First-principles data

| Crystal | Symmetry | System | Functional | Remark | γ_surf [J/m^2] |
|---|---|---|---|---|---|
| RuPt4Pd(110) slab | P4/mmm | d_slab = 7.7 Å | optB88-vdW | doubtful: it includes the strain energy of another functional's geometry | 2.24 |
| Pt5NiCu6(001) slab | Immm | d_slab = 5.7 Å | PBEsol+SOC | - | 2.06 |
| MoPt5(10-10) slab | P-62m | d_slab = 8.3 Å | DFT (r2SCAN) | - | 2.09 |
| Au3Ag4Sn2(001) slab | C2/m | d_slab = 16.7 Å | r²SCAN+SOC | doubtful: it includes the strain energy of another functional's geometry | 0.94 |
| MoGeSi | P4/nmm | (100) surface, 8.5 Å film | DFT (r2SCAN) | - | 2.13 |
| SrTiIr(100) slab | P4/nmm | d_slab = 4.3 Å | DFT (r2SCAN) | - | 1.10 |
| Hf6PtP2 | P-62m | (10-10) surface, 6.3 Å film | WC | doubtful: it includes the strain energy of another functional's geometry | 1.89 |
| Cs4RuO4(001) slab | I4/m | d_slab = 11.8 Å | DFT (r2SCAN) | not the ground state | 0.23 |
| TiWO3(100) slab | C2/m | d_slab = 10.4 Å | r²SCAN+D3(BJ) | - | 1.66 |
| Rb2Co2NiS4 | Fmmm | (110) surface, 4.9 Å film | r²SCAN+rVV10 | - | 0.82 |
| Fe2Pt2Ni3(100) slab | C2/m | d_slab = 12.2 Å | DFT-PBEsol | - | 2.60 |
| NiCu2(10-10) slab | P-3m1 | d_slab = 10.8 Å | MACE-MPA-0 (machine-learned potential) | - | 1.78 |
| PtAg(10-11) slab | R-3m | d_slab = 7.2 Å | HSEsol | doubtful: it includes the strain energy of another functional's geometry | 1.58 |
| Zn3SSeTe(100) slab | Imm2 | d_slab = 10.1 Å | HSEsol | doubtful: it includes the strain energy of another functional's geometry | 0.38 |
| scandium sesquitelluride(010) slab | Immm | d_slab = 17.3 Å | PET-OMAD-S+D3(BJ) (machine-learned potential) | - | 0.69 |
| ScZrZn3(010) slab | Cmcm | d_slab = 12.7 Å | DFT-PBEsol | - | 1.29 |